amorphous InGaZnO4 of low density (4.75 g/cm³), O atom (bonded to 1 In, 1 Ga and 1 Zn; 3.02 Å from the defect) at interstitial H (charge -1; as H on metal; nearest metals Zn at 1.6 Å, In at 2.1 Å, Zn at 2.1 Å, Ga at 3.0 Å and In at 3.2 Å) by DFT (r2SCAN) (remark: not checked against measurements; a learned potential made the glass; usually not the lowest form at this charge; without the cell's charged background, about 0.2 eV higher per unit of positive charge; with the core hole its sign may differ) => initial-state oxygen 1s core-electron binding energy minus its mean value in the film without defects -0.27 eV, change in the atom's initial-state O 1s binding energy on introducing the defect -0.13 eV